Calculated properties

free-standing (001) slab of polar orthorhombic (Pca21) HfO2 with 6 cation layers, Ce-doped in the outermost cation plane of the positive polar face, 1 Hf replaced per 1×2 cell of 52 Å², 2 OH⁻ per cell added to that face and 2 H⁺ to the negative face, polar axis c by r2SCAN on r2SCAN+rVV10 geometries (remark: not checked against measurements) -> solution energy (taking up fluorite CeO2 and giving off monoclinic HfO2) -0.392 eV per Ce